Simulation summary

| Crystal | Space group | Case | Functional | Result |
|---|---|---|---|---|
| Co2C3N6 | R-3c | - | HSE06 | calculated VBM–CBM gap 2.59 eV |
| titanium telluride Ti3Te4 | C2/m | - | r2SCAN+rVV10 | mean atomic volume 24.6 Å³ per atom |
| magnesium iridium germanide Mg3Ir4Ge | Im-3m | - | r2SCAN | density ρ 13.32 g/cc; E_coh 5.11 eV per atom; D(EF) 0.30 per eV per atom |
| Zr4P3Te2 | R-3m | wavelength: 633, thickness: 10 | r2SCAN+rVV10, from the optical spectrum | conduction-electron plasma energy 3.57 eV |
| K3BC2N2 | Imm2 | - | PBEsol, harmonic | PBEsol frequency of the lowest zone-center optical mode (imaginary given as negative) 62 cm⁻¹; ω_max(Γ) (PBEsol, no NAC) 1879 cm⁻¹; minimum phonon wavenumber over wave vectors that double the unit cell (DFT-PBEsol, negative when imaginary) -5 cm⁻¹; PBEsol frequency of the most unstable phonon mode (negative, or 0 if no mode is unstable) -18 cm⁻¹; PBEsol highest phonon frequency ω_max 1923 cm⁻¹ |
| Li-Mg-Pt compound Li2MgPt | F-43m | - | r2SCAN | calculated VBM–CBM gap 0.00 eV |
| AlAg2BS4 | I-4 | - | r2SCAN | highest Γ-point phonon frequency without LO–TO splitting 603 cm⁻¹; ν (strongest IR line) 603 cm⁻¹; ratio of strongest-line to total infrared intensity (I_max/I_tot) 40 %; integrated molar absorption coefficient of the strongest IR line 1276 km/mol per formula unit; total IR intensity per unit volume 21.63 km/mol per Å³ |
| lithium rhodium nitride LiRhN | P-6m2 | - | PBEsol | net magnetic moment μ 0.00 μ_B/atom |